Crystal, Symmetry, Case, Functional, Result, experimental value
(NF3)(CF4), "Cm, No. 8", -, r2SCAN, density 1.99 g/cm³; energy above competing phases 3 meV/atom; cohesive energy 3.37 eV/atom, -
Nb2Mn3Ni, "P6_3/mmc, No. 194", -, r2SCAN, density 7.96 g/cm³; energy above competing phases 22 meV/atom; cohesive energy 4.63 eV/atom; states at Fermi level 0.95 per eV per atom, -
9R-Si, R-3m, -, r2SCAN, density 2.31 g/cm³; energy above competing phases 7 meV/atom; cohesive energy 4.66 eV/atom, "Si (diamond cubic, Fd-3m): density 2329 kg/m³, or 2.329 g/cm³ (298 K); Si (diamond structure, Fd-3m): cohesive energy 4.63 eV per atom"
mercury dibromide (HgBr2), "Fd-3m, No. 227", -, r2SCAN+rVV10, density 6.64 g/cm³; energy above competing phases 22 meV/atom; cohesive energy 1.76 eV/atom, "HgBr2 (Cmc21): cohesive energy 1.57 eV per atom (heats of formation); HgBr2 (rhombic, Cmc21): density 6.109 g/cm³ (298 K)"
Cs2TlInSb2, "P-1, No. 2", spin-unpolarized, r2SCAN+rVV10, density 5.89 g/cm³; cohesive energy 2.51 eV/atom, -
TiGeSi, "C2/c, No. 15", -, r2SCAN, density 5.52 g/cm³; energy above competing phases 96 meV/atom; cohesive energy 4.85 eV/atom; states at Fermi level 0.36 per eV per atom, -
PtHfS4, "P-3m1, No. 164", -, r2SCAN+rVV10, density 6.73 g/cm³; energy above competing phases 7 meV/atom; cohesive energy 5.30 eV/atom, -
CoZnInGa, "P4_2nm, No. 102", -, r2SCAN, density 7.55 g/cm³; energy above competing phases 52 meV/atom; cohesive energy 2.92 eV/atom; states at Fermi level 0.14 per eV per atom, -
TiNb3Zn, P4mm, -, r2SCAN, density 7.64 g/cm³; cohesive energy 5.16 eV/atom; states at Fermi level 1.021 per eV per atom, -
MnBe2Al4, "Cmcm, No. 63", -, r2SCAN, density 3.20 g/cm³; energy above competing phases 162 meV/atom; cohesive energy 3.58 eV/atom; states at Fermi level 0.30 per eV per atom, -
Li3YAs2, "P-3m1, No. 164", -, r2SCAN, density 4.12 g/cm³; energy above competing phases -6 meV/atom; cohesive energy 3.59 eV/atom, -
GaAsHBr, "Pmn2_1, No. 31", -, r2SCAN+rVV10, density 4.13 g/cm³; cohesive energy 2.91 eV/atom, -
KHo2CuO4, "P-3m1, No. 164", -, r2SCAN, density 6.70 g/cm³; energy above competing phases 31 meV/atom, -
Rb3Au3Zn4, "P-3m1, No. 164", -, LDA, density 6.63 g/cm³; energy above competing phases 41 meV/atom; states at Fermi level 0.34 per eV per atom, -
Fe2Rh3Sn, "Cmmm, No. 65", -, r2SCAN, density 10.35 g/cm³; energy above competing phases 65 meV/atom; cohesive energy 5.09 eV/atom; states at Fermi level 0.48 per eV per atom, -
lanthanum orthochromite (LaCrO3), "Pnma, No. 62", -, r2SCAN+U, density 6.73 g/cm³; energy above competing phases -127 meV/atom, "density 6770 kg/m³ (298 K, theoretical density from lattice constants)"
Mg6Rh3Sn, P4/mmm, -, PBEsol, density 5.48 g/cm³; energy above competing phases 49 meV/atom; states at Fermi level 0.29 per eV per atom, -
Ca11Si6C6, "P2_1/c, No. 14", -, HSE06, density 2.27 g/cm³; energy above competing phases 106 meV/atom, -
Ba2AuSn16, "R-3m, No. 166", -, r2SCAN, density 5.64 g/cm³; cohesive energy 3.35 eV/atom; states at Fermi level 0.158 per eV per atom, -
KRhSe2, "R-3m, No. 166", -, r2SCAN+rVV10, density 5.54 g/cm³; energy above competing phases -60 meV/atom; cohesive energy 3.91 eV/atom, -
Fe3Co4, "I4/mmm, No. 139", -, r2SCAN, density 8.45 g/cm³; energy above competing phases -1 meV/atom; cohesive energy 4.89 eV/atom; states at Fermi level 0.37 per eV per atom, -
melilite-type Na2LiBe2F7, -, -, r2SCAN, density 2.49 g/cm³; energy above competing phases 4 meV/atom; cohesive energy 4.77 eV/atom, -
SrTh2GeNb2O12, C2/c, -, r2SCAN, density 6.92 g/cm³; energy above competing phases 14 meV/atom; cohesive energy 6.84 eV/atom, -
germanium(II) selenide (GeSe), "R-3m, No. 166", -, r2SCAN+D4, density 5.24 g/cm³; energy above competing phases -8 meV/atom, "GeSe (orthorhombic, Pnma): density 5.56 g/cm³"
AgGaSi2P4, "I-42m, No. 121", -, r2SCAN+rVV10, density 3.83 g/cm³; energy above competing phases 48 meV/atom; cohesive energy 3.95 eV/atom, -
TbCoC2, "Amm2, No. 38", -, r2SCAN, density 8.37 g/cm³; energy above competing phases 9 meV/atom; states at Fermi level 0.34 per eV per atom, -
CeTiN2, C2/m, -, r2SCAN, density 7.07 g/cm³; energy above competing phases 40 meV/atom; cohesive energy 6.34 eV/atom; states at Fermi level 0.78 per eV per atom, -
HfTa2C2, Immm, -, r2SCAN, density 13.70 g/cm³; energy above competing phases 86 meV/atom; cohesive energy 8.27 eV/atom; states at Fermi level 0.28 per eV per atom, -
Zr2Nb4In, Cmmm, -, r2SCAN+rVV10, density 8.08 g/cm³; energy above competing phases 89 meV/atom; cohesive energy 6.02 eV/atom; states at Fermi level 1.28 per eV per atom, -
Cs2KCrF6, Fm-3m, -, r2SCAN, density 4.31 g/cm³; energy above competing phases -46 meV/atom; cohesive energy 4.27 eV/atom, -
Li3TaTe4, "P-43m, No. 215", -, r2SCAN, density 4.04 g/cm³; energy above competing phases 37 meV/atom; cohesive energy 3.52 eV/atom, -
Ni2Ir2Pt, "C2/m, No. 12", -, r2SCAN, density 17.72 g/cm³; energy above competing phases 68 meV/atom; cohesive energy 5.84 eV/atom; states at Fermi level 0.96 per eV per atom, -